[PET-OMat-S (machine-learned potential)] chalcopyrite zinc germanium arsenide: enthalpy of formation = -0.2 eV/atom; vs expt.: formation enthalpy -73.2 kJ/mol
[GGA-PBEsol] Al1 As3 Ga3 Sb1 (Pmm2): enthalpy of formation = -0.3 eV/atom
[PBE+D3(BJ)] TiSn2Se6 (R-3), sheet, 1 layer: enthalpy of formation = -0.4 eV/atom
[SevenNet-0 (machine-learned potential)] C3 Hf2 Ti1 (I4/mmm): enthalpy of formation = -0.9 eV/atom
[DFT-LDA] Ga5P3As2 (R3m) (remark: doubtful: it includes the strain energy of another functional's geometry): enthalpy of formation = -0.4 eV/atom
[PBE+D3(BJ)] bismuth oxytelluride (I4/mmm) (remark: doubtful: it includes the strain energy of another functional's geometry): enthalpy of formation = -1.0 eV/atom
[r2SCAN meta-GGA] TaNi3 (Pmmn): enthalpy of formation = -0.3 eV/atom
[DFT-LDA] Cd3 Ga1 In1 O8 Sn1 (Cm): enthalpy of formation = -1.7 eV/atom
[PET-OMat-S+D3(BJ) (machine-learned potential)] WSSe (P-3m1), sheet, 1 layer: enthalpy of formation = -0.6 eV/atom
[GGA-PBE] WZ indium phosphide (remark: doubtful: it includes the strain energy of another functional's geometry): enthalpy of formation = -0.2 eV/atom; vs expt.: InP (F-43m): formation enthalpy -88.7 kJ/mol (298 K)
[RPBE] L12 AgAu3 (Pm-3m): enthalpy of formation = 0.0 eV/atom
[GGA-PBEsol] zinc silicate (Pbam): enthalpy of formation = -2.0 eV/atom; vs expt.: Zn2SiO4 (willemite, R-3): formation enthalpy -1636.5 kJ/mol (298 K)
[GGA-PBE] Cd1 Cl6 Cs2 Hg1 (Fm-3m): enthalpy of formation = -1.3 eV/atom
[PBE+D3(BJ)] Hf2 Se4 Te2 Zr1 (C2/m): enthalpy of formation = -1.2 eV/atom
[DFT-LDA] In2 S1 Se1 (P-3m1) (remark: doubtful: it includes the strain energy of another functional's geometry): enthalpy of formation = -0.6 eV/atom
[GGA-PBE] Co1 Ge1 Ni1 Si1 (Pmc2_1): enthalpy of formation = -0.4 eV/atom
[GGA-PBEsol] Cd3 Mg1 O8 Zn4 (Cm): enthalpy of formation = -1.4 eV/atom
[PET-MAD-S 1.6 (machine-learned potential)] C1 Ge2 Pb1 (P-6m2): enthalpy of formation = 0.6 eV/atom
[GGA-PBEsol] MoIr (R-3m): enthalpy of formation = -0.1 eV/atom
[GGA-PBE] NaLi3Ta2Nb2O12 (Cm): enthalpy of formation = -2.5 eV/atom
[PET-OMat-S (machine-learned potential)] Ge3C (R3m): enthalpy of formation = 0.5 eV/atom
[WC] Bi2ScFeO6 (R3) (remark: doubtful: it includes the strain energy of another functional's geometry): enthalpy of formation = -1.8 eV/atom
[RPBE] Al1 Ga1 In2 O6 (R3) (remark: doubtful: it includes the strain energy of another functional's geometry): enthalpy of formation = -1.7 eV/atom
[PBEsol+D3(BJ)] As1 In6 Sb5 (P3m1): enthalpy of formation = 0.0 eV/atom
[r²SCAN+rVV10] Nb1 Te4 W1 (Cm) (remark: doubtful: it includes the strain energy of another functional's geometry): enthalpy of formation = -0.3 eV/atom
[PET-OMAD-S (machine-learned potential)] As1 Ga4 In2 P5 (Pm): enthalpy of formation = -0.3 eV/atom
[PW91] B1 Rb1 S3 (P2_1/c) (remark: doubtful: it includes the strain energy of another functional's geometry): enthalpy of formation = -0.7 eV/atom
[RPBE] HZO (I4_1/a) (remark: doubtful: it includes the strain energy of another functional's geometry): enthalpy of formation = -3.3 eV/atom
[r2SCAN meta-GGA] Hf3 N5 Zr2 (Immm): enthalpy of formation = -2.0 eV/atom
[GGA-PBE] Ta1 V4 (C2/m): enthalpy of formation = 0.0 eV/atom
[GGA-PBEsol] AlIn3P3As (Amm2): enthalpy of formation = -0.3 eV/atom
[PET-OMAD-S+D3(BJ) (machine-learned potential)] orthorhombic silicon disulfide: enthalpy of formation = -0.8 eV/atom; vs expt.: formation enthalpy -250.6 kJ/mol (298 K)